Na2VPN4 (I-4) by DFT-r2SCAN -> P–N nearest-neighbor distance 1.64 Å, V–N nearest-neighbor distance 1.79 Å, Na–N nearest-neighbor distance 2.45 Å
monoclinic phosphorus oxynitride (PON) (Cc) by DFT-r2SCAN -> P–N nearest-neighbor distance 1.55 Å, P–O nearest-neighbor distance 1.59 Å
orthorhombic Au2Cu3Mn (Fddd) by DFT-r2SCAN -> shortest Cu–Cu distance 2.59 Å, Cu–Au nearest-neighbor distance 2.68 Å, Mn–Cu nearest-neighbor distance 2.68 Å
Y5RuAu2 (Pbam) by DFT-r2SCAN -> Y–Ru nearest-neighbor distance 2.63 Å, Y–Au nearest-neighbor distance 2.99 Å
orthorhombic GaSn2Sr3 (Pnma) by DFT-r2SCAN -> Ga–Sn nearest-neighbor distance 2.78 Å, Sr–Ga nearest-neighbor distance 3.13 Å, Sr–Sn nearest-neighbor distance 3.38 Å
orthorhombic Ba3In4Mg4 (Immm) by DFT-r2SCAN -> shortest In–In distance 2.96 Å, Mg–In nearest-neighbor distance 3.07 Å, Ba–In nearest-neighbor distance 3.63 Å
Ba2Au3Ga6 (P-62m) by DFT-r2SCAN -> shortest Ga–Ga distance 2.57 Å, Au–Ga nearest-neighbor distance 2.61 Å, Ba–Au nearest-neighbor distance 3.45 Å
orthorhombic BiInSnSr (Pmmm) by r²SCAN+rVV10 -> In–Sn nearest-neighbor distance 3.43 Å, Sr–Bi nearest-neighbor distance 3.43 Å
KTiBr3 (P1) by r²SCAN+U+rVV10 -> Ti–Br nearest-neighbor distance 2.68 Å, K–Br nearest-neighbor distance 3.30 Å
tetragonal MgSrZn3 (P4_2/mmc) by DFT-r2SCAN -> shortest Zn–Zn distance 2.59 Å, Mg–Zn nearest-neighbor distance 2.70 Å, Sr–Zn nearest-neighbor distance 3.32 Å
rhombohedral F12ORb2Zr3 (R-3m) by DFT-r2SCAN -> Zr–F nearest-neighbor distance 1.99 Å, Zr–O nearest-neighbor distance 2.07 Å, Rb–F nearest-neighbor distance 2.72 Å
cubic Cu4MgRh (F-43m) by DFT-r2SCAN -> shortest Cu–Cu distance 2.39 Å, Mg–Cu nearest-neighbor distance 2.80 Å, Rh–Cu nearest-neighbor distance 2.80 Å
cubic CrRu2Sb (Fm-3m) by DFT-r2SCAN -> Ru–Cr nearest-neighbor distance 2.69 Å, Ru–Sb nearest-neighbor distance 2.69 Å
monoclinic F6InPdRb (C2) by DFT-r2SCAN -> Pd–F nearest-neighbor distance 1.98 Å, In–F nearest-neighbor distance 2.00 Å, Rb–F nearest-neighbor distance 2.80 Å
orthorhombic MgScSnZn (Pmmm) by DFT-r2SCAN -> Mg–Zn nearest-neighbor distance 2.99 Å, Sc–Sn nearest-neighbor distance 2.99 Å
tetragonal LuNi4P2 (P4_2/mnm) by DFT-r2SCAN -> Ni–P nearest-neighbor distance 2.27 Å, Lu–P nearest-neighbor distance 2.76 Å
tetragonal BaIr2Zn2 (I4/mmm) by DFT-r2SCAN -> shortest Ir–Ir distance 2.43 Å, Ir–Zn nearest-neighbor distance 2.59 Å, Ba–Ir nearest-neighbor distance 3.36 Å
tetragonal CuPd6Zr (P4/mmm) by DFT-r2SCAN -> shortest Pd–Pd distance 2.73 Å, Pd–Cu nearest-neighbor distance 2.75 Å, Zr–Pd nearest-neighbor distance 2.78 Å
orthorhombic AlNiRuZn (Pmmm) by DFT-r2SCAN -> Ni–Zn nearest-neighbor distance 2.52 Å, Ru–Al nearest-neighbor distance 2.52 Å
rhombohedral Ga2O7PbSb2 (R32) by DFT-r2SCAN -> Ga–O nearest-neighbor distance 1.80 Å, Sb–O nearest-neighbor distance 1.97 Å, Pb–O nearest-neighbor distance 2.61 Å
rhombohedral F12Fr2LiMn3 (R-3) by r²SCAN+U -> Mn–F nearest-neighbor distance 1.82 Å, Li–F nearest-neighbor distance 2.03 Å, Fr–F nearest-neighbor distance 3.19 Å
KCrGeSe3 (P21/m) by r²SCAN+rVV10 -> Ge–Se nearest-neighbor distance 2.43 Å, Cr–Se nearest-neighbor distance 2.50 Å, K–Se nearest-neighbor distance 3.26 Å
triclinic Au9In2Zn (P-1) by DFT-r2SCAN -> Au–Zn nearest-neighbor distance 2.59 Å, shortest Au–Au distance 2.78 Å, Au–In nearest-neighbor distance 2.79 Å
HfTiFe2 (Fm-3m) by DFT-r2SCAN -> Hf–Fe nearest-neighbor distance 2.63 Å, Ti–Fe nearest-neighbor distance 2.63 Å